First-principles data

crystal, space group, system, theory, remark, result
Ca3AsPO8, R3m, -, PBEsol, -, max. Γ phonon freq. (computed cell) 1026 cm⁻¹
RbAgTiO3, C2/c, -, PBEsol, -, max. Γ phonon freq. (computed cell) 795.1 cm⁻¹
AlIn2GaAs2Sb2, Pmm2, -, PBEsol, -, max. Γ phonon freq. (computed cell) 316.7 cm⁻¹; mixing energy relative to In3GaAs2Sb2 and Al3GaAs2Sb2 in the Pmm2 structure 5.374 meV/atom
GaAlAsP, P3m1, -, LDA, -, max. Γ phonon freq. (computed cell) 424.7 cm⁻¹
HfSiO4, I41/amd, -, MACE-MPA-0 (machine-learned potential), -, max. Γ phonon freq. (computed cell) 974.6 cm⁻¹
LaScTa2O8, C2, -, MACE-MPA-0 (machine-learned potential), -, max. Γ phonon freq. (computed cell) 766.4 cm⁻¹
CuAg3Cl4, P-43m, -, PET-OMAD-S (machine-learned potential), -, max. Γ phonon freq. (computed cell) 244.3 cm⁻¹; mixing energy relative to CuCl and AgCl in the F-43m structure -1.205 meV/atom
Al3GaPAs2Sb, Cm, -, GFN1-xTB (tight binding), -, max. Γ phonon freq. (computed cell) 381.4 cm⁻¹; mixing energy relative to Ga4PAs2Sb and Al4PAs2Sb in the Cm structure -23.07 meV/atom
K3NaTa2Nb2O12, P-4m2, -, SevenNet-l3i5+D3(BJ) (machine-learned potential), -, max. Γ phonon freq. (computed cell) 903.7 cm⁻¹
ordered Mg0.625Zn0.375, Amm2, -, SevenNet-l3i5 (machine-learned potential), -, max. Γ phonon freq. (computed cell) 261.5 cm⁻¹
Y3In2Al2GaN8, Cm, -, PBEsol, -, max. Γ phonon freq. (computed cell) 638.9 cm⁻¹
MgGeSi2N4, I-4, -, PET-OMat-S (machine-learned potential), -, max. Γ phonon freq. (computed cell) 869.7 cm⁻¹
NbSb5O6, I4/mmm, -, MACE-MPA-0 (machine-learned potential), -, max. Γ phonon freq. (computed cell) 386.2 cm⁻¹
zinc-blende SiC, -, -, LDA, -, max. Γ phonon freq. (computed cell) 834.1 cm⁻¹
YSc4Ga2N7, Cm, -, SevenNet-0 (machine-learned potential), -, max. Γ phonon freq. (computed cell) 652.2 cm⁻¹
Al4SbAs2P, P-42m, -, WC, -, max. Γ phonon freq. (computed cell) 391.5 cm⁻¹; mixing energy relative to Al4As3P and Al4Sb3P in the P-43m structure 20.86 meV/atom
Au3Y3Se4S2, R3, -, PBE, -, max. Γ phonon freq. (computed cell) 279.0 cm⁻¹; mixing energy relative to AuYS2 and AuYSe2 in the P3m1 structure -33.73 meV/atom
GeS, -, sheet, PET-OMAD-S (machine-learned potential), doubtful: it relaxed to a cell whose proportions differ from the given one's by over 8%, max. Γ phonon freq. (computed cell) 332.1 cm⁻¹
AlN, F-43m, -, MACE-MPA-0 (machine-learned potential), -, max. Γ phonon freq. (computed cell) 712.6 cm⁻¹
ordered Mg3Sb0.5As1.5, Cm, -, r2SCAN, -, max. Γ phonon freq. (computed cell) 345.2 cm⁻¹; mixing energy relative to Mg3Sb2 and Mg3As2 in the P-3m1 structure 18.25 meV/atom
ordered Rb0.5Na0.5O3, I222, -, SevenNet-l3i5 (machine-learned potential), -, max. Γ phonon freq. (computed cell) 1022 cm⁻¹; mixing energy relative to NaO3 and RbO3 in the I4/mcm structure 12.03 meV/atom
ordered Sn0.5Si0.5O2, Cmmm, -, rigid-ion Morse (force field), -, max. Γ phonon freq. (computed cell) 949.8 cm⁻¹
ordered Si0.875Ge0.125, P-43m, -, PBEsol, -, max. Γ phonon freq. (computed cell) 496.9 cm⁻¹; alloy formation energy referenced to the Fd-3m phases of silicon and germanium 4.818 meV/atom
vacancy-ordered double perovskite Cs2SnCl6, -, -, PBEsol, -, max. Γ phonon freq. (computed cell) 293.7 cm⁻¹
HfSnSe4, -, atomically thin sheet, PBEsol, -, max. Γ phonon freq. (computed cell) 231.8 cm⁻¹
CuAu-ordered Ga2SbAs, P-4m2, -, PBE, -, max. Γ phonon freq. (computed cell) 227.2 cm⁻¹; mixing energy relative to GaAs and GaSb in the F-43m structure 30.80 meV/atom
HfTiGe2O8, Immm, -, PET-MAD-S 1.6 (machine-learned potential), -, max. Γ phonon freq. (computed cell) 839.4 cm⁻¹; mixing energy relative to TiGeO4 and HfGeO4 in the Cmmm structure 5.677 meV/atom
ordered Al0.25Ga0.75N, P-43m, -, r2SCAN, -, max. Γ phonon freq. (computed cell) 711.7 cm⁻¹; mixing energy relative to AlN and GaN in the F-43m structure 0.743 meV/atom
KGeI3, R3m, -, PET-MAD-S 1.6 (machine-learned potential), -, max. Γ phonon freq. (computed cell) 170.8 cm⁻¹
Ba4Pd8P3NSb4, I4mm, -, PET-OMat-S (machine-learned potential), doubtful: it relaxed to a cell whose proportions differ from the given one's by over 8%, max. Γ phonon freq. (computed cell) 272.0 cm⁻¹; mixing energy relative to BaPd2PSb and BaPd2NSb in the P4mm structure 13.20 meV/atom
CuAu-ordered In0.5Ga0.5Sb, P-4m2, -, PBE, -, max. Γ phonon freq. (computed cell) 187.4 cm⁻¹; mixing energy relative to InSb and GaSb in the F-43m structure 15.27 meV/atom
ordered ZnSe0.25S0.75, P-43m, -, PBEsol, -, max. Γ phonon freq. (computed cell) 310.1 cm⁻¹; mixing energy relative to ZnS and ZnSe in the F-43m structure 7.680 meV/atom